Simulation summary

| Formula | Functional | Remark | 0 K thermochemical threshold energy [eV] |
|---|---|---|---|
| dissociative electron capture by gaseous SeO2(OH) to give SeO(OH) + O⁻ | B2GP-PLYP-D3(BJ)//ωB97X-D3(BJ) | not checked against measurements | 1.06 |
| gas-phase ion-pair formation e⁻ + AlH2(NEtMe) → AlH2⁻ + NEtMe⁺ (rearranged) + e⁻ | r²SCAN-D4//ωB97X-D3(BJ) | not checked against measurements | 8.17 |
| electron-attachment-induced fragmentation of vapor-phase GeOF into GeO⁻ and neutral F | CCSD(T)//ωB97X-D3(BJ) | not checked against measurements | 2.28 |
| polar dissociation of an isolated H2Se molecule to SeH⁺ and H⁻ by electron impact | r²SCAN-D4//ωB97X-D3(BJ) | not checked against measurements | 12.41 |